Computed values

[rev-vdW-DF2] Se adatom on free-standing monolayer GaSe (remark: the same atoms are lower as another defect; such values missed their lab check): (+/0) CTL above the VBM = -0.06 eV, (+/0) CTL below the CBM = 1.92 eV, absolute (+1/0) transition level (vacuum level = 0) = -6.07 eV, (0/-) CTL above the VBM = 2.27 eV, (0/-) CTL below the CBM = -0.41 eV, absolute (0/-1) transition level (vacuum level = 0) = -3.74 eV
[PBEsol on r²SCAN geometries] Cu atom dissolved interstitially in amorphous La₂Si₂O₇, averaged over the lowest-energy site in each cell (remark: not checked against measurements; a learned potential made the glass): (2+/+) CTL above the VBM = 1.27 eV, (+/-) CTL above the VBM = 3.17 eV
[r²SCAN] bixbyite In2O3 in Ia-3, Hg on In's site, in its lowest form at each charge (remark: not checked against measurements): (+/0) CTL above the VBM = 0.37 eV, pressure coefficient of ε(+1/0) − EV = 5 meV/GPa, linear pressure coefficient of E_CBM − ε(+1/0) = 29 meV/GPa
[HSE06] rutile O₂Ti, Ag atom occupying a Ti lattice site, μ_tot(q = -1) = 0 μB, μ_tot(q = -2) = 1 μB, q = -2 in a metastable atomic configuration (remark: the spin is unsure; depends on the cell's size): (-/2-) CTL above the VBM = 1.16 eV, (-/2-) CTL below the CBM = 2.26 eV